Computed values

1. In5Al3P3As5 [Pm], antimony on the arsenic site (SbAs) (site 5 of 5), 1 out of 10: PBEsol ΔE_sub 0.63 eV
2. ScRh6Ga5 [C2/m], germanium on the gallium site (GeGa) (site 3 of 3), 1 out of 15: HSE06 ΔE_sub 1.03 eV
3. NaY2AgSe4 [P2/m], magnesium on the silver site (MgAg), 1 out of 4: LDA (remark: doubtful: it includes the strain energy of another functional's geometry) ΔE_sub -1.42 eV
4. L12 TaRh3 [Pm-3m], Ag substituting for Ta, 1 in 8: PET-OMat-S (machine-learned potential) ΔE_sub 3.50 eV
5. wolframite-type InVO4 [P2/c], Mn substituting for In, 1 in 4: r2SCAN+rVV10 ΔE_sub -0.14 eV
6. YNiIn2 [Cmcm], manganese on the nickel site (MnNi), 1 out of 8: r2SCAN ΔE_sub 0.87 eV
7. WRh3 [P63/mmc], As substituting for Rh, 1 in 18: SCAN (remark: doubtful: it includes the strain energy of another functional's geometry) ΔE_sub 1.22 eV
8. SrWO4 [C2/c], silver on the strontium site (AgSr), 1 out of 4: LDA (remark: doubtful: it includes the strain energy of another functional's geometry) ΔE_sub 9.04 eV
9. SrAg6Zn6 [C2/m], Al substituting for Zn (site 1 of 2), 1 in 12: r2SCAN ΔE_sub -0.08 eV
10. AgCu2O4 [C2/c], platinum on the copper site (PtCu), 1 out of 8: HSE06 ΔE_sub -0.43 eV
11. In2Ga4AlSb7 [Imm2], selenium on the antimony site (SeSb) (next to 1 Ga and 3 In), 1 out of 14: PBEsol (remark: doubtful: it includes the strain energy of another functional's geometry) ΔE_sub -0.41 eV
12. ADP (H6PNO4) [I-42d], antimony on the phosphorus site (SbP), 1 out of 4: r2SCAN (remark: doubtful) ΔE_sub 5.08 eV
13. CsTlIn2I4 [P2/m], K substituting for Cs, 1 in 4: HSE06 ΔE_sub 0.03 eV
14. Y3In3TiS8 [R-3m], Se substituting for S (5-fold site), 1 in 16: PBEsol ΔE_sub 0.31 eV
15. La2Zn3GaGe4 [C222], strontium on the lanthanum site (SrLa), 1 out of 6: GAM (remark: doubtful: it includes the strain energy of another functional's geometry) ΔE_sub 0.80 eV
16. 4H-NbSe2 [P-6m2], aluminum on the niobium site (AlNb) (site 3 of 3), 1 out of 12: HSE06+D3(BJ) ΔE_sub 2.47 eV
17. 6R-TaS2 [R3m], In substituting for Ta (site 1 of 2), 1 in 8: LDA (remark: doubtful: it includes the strain energy of another functional's geometry) ΔE_sub 3.20 eV
18. Ti3GaO [Cmcm], Nb substituting for Ti (site 2 of 2), 1 in 18: HSE06 ΔE_sub 0.66 eV
19. CoPtSe4, gallium on the cobalt site (GaCo) in a sheet, 1 out of 6: BEEF-vdW (remark: doubtful: it includes the strain energy of another functional's geometry) ΔE_sub -0.28 eV
20. Y3AlN [Pm-3m], Ge substituting for Al, 1 in 7: r2SCAN ΔE_sub -0.40 eV
21. HfTi4C2N3 [I4mm], niobium on the hafnium site (NbHf), 1 out of 5: HSE06 ΔE_sub 1.18 eV
22. chalcopyrite CuInSe2 [I-42d], rhodium on the indium site (RhIn), 1 out of 8: PBEsol ΔE_sub 1.71 eV
23. Y4PtSe2S [P2/m], hafnium on the yttrium site (HfY) (next to 2 Pt, 1 S and 3 Se), 1 out of 16: rev-vdW-DF2 (remark: doubtful: it includes the strain energy of another functional's geometry) ΔE_sub 1.20 eV
24. Ga2S2Se [I41md], aluminum on the gallium site (AlGa), 1 out of 12: r2SCAN+D3(BJ) (remark: doubtful: it includes the strain energy of another functional's geometry) ΔE_sub -0.94 eV
25. stannite Cu2CdSnSe4 [I-42m], V substituting for Cu, 1 in 8: PBEsol (remark: doubtful) ΔE_sub 0.80 eV
26. Sr2Pt3Zn4In [C222], nickel on the zinc site (NiZn) (site 1 of 3), 1 out of 12: HSE06 ΔE_sub 1.28 eV
27. Sc2Fe3Ir [R-3m], Ni substituting for Fe, 1 in 12: PET-OMat-S (machine-learned potential) ΔE_sub -0.21 eV
28. ScNi4Ga [F-43m], Mn substituting for Ni, 1 in 16: r2SCAN ΔE_sub 0.16 eV
29. SnS2 [R-3m], scandium on the tin site (ScSn) (site 2 of 2), 1 out of 12: LDA (remark: doubtful: it includes the strain energy of another functional's geometry) ΔE_sub -2.56 eV
30. Cd2HfSnO6 [R3], In substituting for Sn, 1 in 4: HSE06 (remark: doubtful: it includes the strain energy of another functional's geometry) ΔE_sub 3.22 eV
31. CoPt2Ni9 [P4/mmm], Mn substituting for Pt, 1 in 8: PBEsol ΔE_sub 0.10 eV
32. Ta3Nb2C2N3 [P3m1], Ru substituting for Ta (site 1 of 3), 1 in 12: PBEsol ΔE_sub 1.28 eV